Simulation summary

Compound & Space group & Case & Theory & Calculated width of the largest electronic gap close to EF [eV] & Calculated occupied-unoccupied gap [eV] & measured \\
\hline
coesite (SiO2) & C2/c, monoclinic & Bi at the Si position (site 2 of 2), sublattice concentration 1/8 & PBEsol & 3.928 & 0.234 & undoped SiO2 (phase not stated): band gap 9.0 eV (indirect) \\